| crystal | space group | case | theory | remark | ⁹Be hyperfine tensor principal value of least absolute size [MHz] | ⁹Be hyperfine tensor principal value intermediate in absolute size [MHz] | largest-magnitude principal ⁹Be hyperfine value [MHz] |
|---|---|---|---|---|---|---|---|
| h-BN | P63/mmc | Be on B's site next to Si on B's site, at the measured lattice, charge -1, spin 1/2, about C1 symmetry, nucleus: Be with 3 N at 1.54 to 1.58 Å, part of the defect, 2.51 Å from the atom with the most spin | HSE06 | this charge is never the stable one | -0.50 | 0.62 | 0.95 |